Computed values

Sc8C3OSe3 in R-3m by r2SCAN -> L* 65, a* coordinate in CIELAB color space -1, CIE 1976 b* coordinate -2, C* 2
barium zinc antimonide (BaZnSb₂) in I4/mmm by r2SCAN+rVV10 -> shortest Zn–Sb distance 2.74 Å, nearest-neighbour Sb–Sb distance 3.14 Å, shortest Ba–Sb distance 3.53 Å
indium selenide (In₄Se) in I4/m by r2SCAN+rVV10 -> L* 87, a* coordinate in CIELAB color space -1, CIE 1976 b* coordinate -1, C* 2
C₄H₆ClN₃Zn in P2₁/c by r2SCAN+rVV10 -> CBM effective mass 4.00 m0
rubidium sodium oxide (RbNaO) in P4/nmm by r2SCAN -> E(VB) − E(VB−1) 0.00 eV
C₈H₈AgN₃O₃ in P-1 by r2SCAN+rVV10 -> energy above hull (E_hull) 258 meV atom⁻¹, atomization energy per atom 4.87 eV atom⁻¹, density 2.26 g/cc
LaRh3Si2 in P6/mmm by r2SCAN -> bulk modulus B 179 GPa
SrCu₂SiS₄ in I222 by r2SCAN -> strontium electric field gradient (V_zz) 1.98 ×10²¹ V/m², η_Q(Sr) 0.33, magnitude of the Sr quadrupole coupling constant 14.6 MHz, highest-frequency Sr NQR line 2.41 MHz, copper electric field gradient (V_zz) -8.65 ×10²¹ V/m², η_Q(Cu) 0.33
C₆H₉O₉P₃ in P-1 by r2SCAN+rVV10 shifted to the HSE06 gap -> refractive index in the long-wavelength limit 1.69, optical permittivity ε_opt 2.86, real part of the complex refractive index at 589 nm 1.72, long-wavelength refractive-index anisotropy 0.198, double refraction for 589 nm light 0.224, constringence 32
Li-Cd-In compound Li₆CdIn in Amm2 by r2SCAN -> worst-axis ρ_0λ 23.6 ×10⁻¹⁶ Ω m²
V-Mo-Ni compound VMoNi₆ in Pmm2 by r2SCAN -> interband imaginary permittivity ε″ at 3 eV 24, interband imaginary permittivity ε″ at 5 eV 7.2
Nb₄Cr₂C₃P₃ in C2/c by r2SCAN -> formation energy -0.64 eV atom⁻¹
ErMoO₄Cl in C2/m by r2SCAN -> electron effective mass for density of states calculations 1.5 m0, effective density of states in the conduction band at 300 K 4.8e+19 cm^-3, energy distance from the lowest conduction band to the next 0.34 eV, hole mass 1.7 m0, hole DOS effective mass 9.4 m0, effective DOS N_v (T = 300 K) 7.2e+20 cm^-3
Mg-In-Bi compound Mg₂In₅Bi₅ in C2/m by r2SCAN+rVV10 -> density of states at the Fermi level with spin-orbit coupling 0.31 per eV per atom
AlOBr in Pca2₁ by r2SCAN + SOC -> hole-band spin splitting 0.00 meV, valence-band spin-splitting coefficient α 0.05 eV Å, conduction-electron spin splitting 0.00 meV
Rb2KNpF6 in P21/c by r2SCAN -> electron effective mass in a direction tilted 3 degrees from the perpendicular to the ab plane 0.52 m0, electron effective mass perpendicular to that direction 0.55 m0